(0001) facet of LaF3, ligand transfer F* + BCl3 → Cl* + BFCl2, which hands Cl to a top La atom (originally bonded to 9 F; already with 1 Cl in place of as many F), 1.33 nm^2 surface supercell; r2SCAN+rVV10 (remark: not checked against measurements); adsorption energy of the reactant in the initial state, negative when bound -1.27 eV
rutile TiO2 (space group P4_2/mnm), chromium incorporated on the titanium sublattice, charge +2, atom: O with 1 Cr at 1.69 Å and 2 Ti at 2.16 to 2.22 Å, 1.7 Å from the defect; HSE06 ΔSCF on r2SCAN geometries (remark: such values missed their lab check); ΔBE(O 1s) vs. defect-free bulk 0.95 eV
amorphous ternary oxide containing indium and zinc in a mole ratio of 1 to 1, Zn atom (with a share of the trapped electrons; neighbours O at 1.92 and 2.06 Å; nearest metal Zn at 2.54 Å; 2.66 Å from the defect) at an O vacancy holding one H (charge -1; as H on metal; the missing O was bonded to 1 In and 3 Zn; nearest metals Zn at 2.2 Å, Zn at 2.2 Å, Zn at 2.2 Å, In at 2.3 Å and Zn at 2.7 Å); r2SCAN meta-GGA (remark: such values missed their lab check; a learned potential made the glass; it may ionize in a larger cell; metals trap two of the electrons, and in HSE06 such forms are almost never as stable as charge +1); ⁶⁷Zn quadrupolar coupling constant C_Q 42.0 MHz; η (EFG) 0.47
amorphous In-Ga-Zn oxide (In:Ga:Zn = 1:3:6), Ga atom (bonded to 4 O; 3.53 Å from the defect) at an O vacancy (charge 0; the missing O was bonded to 1 Ga and 3 Zn; nearest metals Ga at 1.6 Å, Zn at 1.6 Å, Zn at 2.1 Å, Zn at 2.4 Å and Ga at 3.4 Å); r2SCAN meta-GGA (remark: not checked against measurements; a learned potential made the glass; with the core hole its sign may differ); initial-state Ga 1s core-level binding energy shift relative to the Ga average in the defect-free film -0.04 eV; initial-state gallium 1s core-electron binding energy minus that of the same atom without the defect -0.05 eV
rhombohedral perovskite AlLaO3, antimony at an interstitial site, in the lowest-energy configuration along its migration path; r2SCAN meta-GGA (remark: rough, as the host's stress is far from linear; a rival form or path lies close; not checked against measurements); lowest principal value of the elastic dipole tensor for q = +3, EF = E_VBM (positive = expansive) 33.5 eV; elastic dipole P_mid (intermediate eigenvalue, positive for outward expansion of the crystal), charge +3, EF = VBM 33.9 eV; largest principal value of the elastic dipole tensor in charge state +3 with the Fermi level at the VBM (positive for lattice expansion) 59.4 eV
Al3InP4 (space group P-43m), yttrium incorporated on the aluminum sublattice, ordered phase of the alloy; DD-RSH-CAM; nearest-neighbor Y-P distance (charge state 0) 2.66 Å; displacement of Y from the lattice site in charge state 0 0.03 Å
In-Ga-Zn oxide (amorphous, 2:3:1 metal atomic ratio), O atom (bonded to 2 In and 2 Ga; to 2 In and 1 Ga without the defect; 3.65 Å from the defect) at an O vacancy holding one H (charge -1; as H on metal; the missing O was bonded to 1 In, 2 Ga and 1 Zn; nearest metals In at 1.6 Å, Ga at 2.0 Å, Ga at 2.1 Å, Zn at 2.7 Å and Ga at 3.5 Å); r2SCAN meta-GGA (remark: such values missed their lab check; a learned potential made the glass; it may ionize in a larger cell; metals trap two of the electrons, and in HSE06 such forms are almost never as stable as charge +1); oxygen-17 quadrupolar coupling C_Q -2.81 MHz; η (EFG) 0.38
gas-phase protolysis Hf(N(CH3)2)3Cp + HCOOH → Hf(N(CH3)2)3(HCOO) + CpH; PBE0-D3(BJ)//ωB97X-D3(BJ) (remark: the same calculation in ωB97M-V missed its lab check on activation energies; part of the path wasn't followed, so the barrier may be higher); H(TS) − H(separated reactants) at 298 K on the singlet (S = 0) surface 38.8 kJ/mol
the reaction N2H4* → NH2NH* + H* on Ru(0001) precovered with 1.3 cod per nm², 1.59 nm² cell, cod: 1,5-cyclooctadiene; rev-vdW-DF2 (remark: this method missed its lab check on clean surfaces' barriers; any barrier to entering the layer is left out); Ea,app (from the gas-phase reactant) -0.53 eV
amorphous ternary oxide containing indium and zinc in a mole ratio of 2 to 1, O atom (bonded to 2 In and 2 Zn; 2.97 Å from the defect) at an O vacancy holding two H (charge 0; as two H on metals; the missing O was bonded to 1 In and 2 Zn; nearest metals Zn at 2.0 Å, In at 2.1 Å, Zn at 2.3 Å, In at 3.4 Å and In at 3.4 Å); r2SCAN meta-GGA (remark: not checked against measurements; a learned potential made the glass; with the core hole its sign may differ); initial-state O 1s core-level binding energy shift relative to the O average in the defect-free film 0.12 eV; initial-state oxygen 1s core-electron binding energy minus that of the same atom without the defect -0.24 eV
C adatom sitting over a second-layer C, with a dangling bond and three Si back-bonds, near the nitrided SiO2 interface on polar 4H-SiC faces, 0.5 Å into the amorphous SiO2 from interface 1, the Si face, (0001), of 4H-SiC against nitrided SiO2, total charge 0, reaction: C-H → bare C + H in a nearby bond; HSE06 hybrid DFT (remark: one path at one site in one model; more than one step, with one saddle converged; a lower spin state wasn't relaxed; this method missed its lab check); activation energy of the forward reaction 5.53 eV
gaseous AlMe3(NH3), name: amminetrimethylaluminium; G0W0@ωB97X-D3(BJ)//ωB97X-D3(BJ); binding energy of occupied level 1 counted down from the HOMO, degenerate levels counted once 9.3 eV
reaction Ni(dmap)2* → Ni(CH3N(CH3)CH2C(CH3)O)(dmap)* + H* on Al/Ni-terminated NiAl(110) precovered with 12.2 Al per nm², 1.64 nm² cell, dmap: 1-dimethylamino-2-propoxide; rev-vdW-DF2 (remark: this method missed its lab check on clean surfaces' barriers; only an estimate, as no saddle converged; further bonds break past the saddle); barrier height from the adsorbed reactant to the transition state 1.46 eV; Ea,app (from the gas-phase reactant) -0.85 eV
atomic hydrogen adsorbed on the Si-terminated (10-12) surface of NbSi2 with 5.9 preadsorbed nitrogen atoms per nm², cell cross-section 1.53 nm^2; rev-vdW-DF2 (remark: the surface itself rearranges; the layer has a lower arrangement that the search missed); net charge of the adsorbed species by Bader analysis -0.61 e; adsorption-induced work function change -0.03 eV; ω_max of the adsorbate (harmonic) 1820 cm-1
SiH3(NMe2) adsorbed on bare β-Si3N4(10-10), 0.76 intact molecules per nm²; ωB97M-V//r2SCAN+rVV10 (remark: not checked against measurements; at best metastable, as a reacted form is lower in r2SCAN+rVV10); adsorbate binding energy Eb (more negative = stronger binding) -2.85 eV
TiBr4 adsorbed on the Al-terminated Al3Ti(110) surface precovered with 17.1 Al atoms/nm², cell cross-section 1.4 nm^2; RPBE//rev-vdW-DF2 (remark: the same calculation in rev-vdW-DF2 missed its lab check on clean surfaces; the program warned about an electronic state; it binds differently on the clean surface); coverage-induced change in adsorption energy from the clean surface (positive if weaker) 1.13 eV